Simulation summary

InBi (F-43m) by HSE12s → DOS near EF (about ±0.2 eV) 0.023 states/eV per atom
NbMoSi (P-62m) by PBEsol → DOS near EF (about ±0.2 eV) 0.390 states/eV per atom, VRH shear modulus G 121.1 GPa, aggregate Young's modulus Y (VRH) 309.6 GPa, elastic stiffness c11 390.6 GPa, elastic stiffness c12 164.3 GPa, elastic stiffness c13 161.8 GPa
NiAs-type IrSn, under biaxial strain of +1.5% in the (11-20) plane, other dimensions fixed by r2SCAN+SOC → DOS near EF (about ±0.2 eV) 0.423 states/eV per atom, mean Fermi velocity ⟨vF⟩ 7.092 10⁵ m/s
tetragonal AlCdIn2Pt2 (P-4m2) by r2SCAN+SOC → DOS near EF (about ±0.2 eV) 0.358 states/eV per atom
trigonal Ag2SSnTe2 (P3m1) by r2SCAN+SOC → DOS near EF (about ±0.2 eV) 0.574 states/eV per atom
rhombohedral AlGeSi6 (R3), constrained to the SnGeSi6 lattice by PBEsol → DOS near EF (about ±0.2 eV) 0.273 states/eV per atom
B33 HfNi (Cmcm) by LDA → DOS near EF (about ±0.2 eV) 0.621 states/eV per atom, mean Fermi velocity ⟨vF⟩ 3.332 10⁵ m/s
Ta3WCo2 (Fmm2) by PBEsol → DOS near EF (about ±0.2 eV) 0.866 states/eV per atom, VRH shear modulus G 98.85 GPa, aggregate Young's modulus Y (VRH) 263.1 GPa, νH 0.331, longitudinal wave speed cL in a polycrystal 4.966 km/s, polycrystalline shear wave velocity 2.495 km/s
rhombohedral SbSc2Te (R3m) by PBEsol → DOS near EF (about ±0.2 eV) 0.662 states/eV per atom, mean Fermi velocity ⟨vF⟩ 3.005 10⁵ m/s, VRH shear modulus G 37.55 GPa, aggregate Young's modulus Y (VRH) 95.41 GPa, isotropically averaged Drude plasma energy 2.898 eV, Drude plasma frequency for light polarized in the basal plane 3.249 eV
tetragonal CuPt2Sc (I4/mmm) by r2SCAN → DOS near EF (about ±0.2 eV) 0.324 states/eV per atom, mean Fermi velocity ⟨vF⟩ 6.572 10⁵ m/s, isotropically averaged Drude plasma energy 5.185 eV, Drude plasma frequency for light polarized in the basal plane 4.967 eV, unscreened plasma frequency along c 5.595 eV, direction-averaged ρλ 13.23 10⁻¹⁶ Ω m²
monoclinic Hg4S2SeTe (Cm), constrained to the Pb4S2SeTe lattice by r2SCAN → DOS near EF (about ±0.2 eV) 0.070 states/eV per atom
monoclinic AuCa4Cu3Ga2 (Cm), (001) plane strained biaxially by +2% by BEEF-vdW → DOS near EF (about ±0.2 eV) 0.481 states/eV per atom, strain energy Es 4.162 meV/atom, mean biaxial stress (tension positive) 1.575 GPa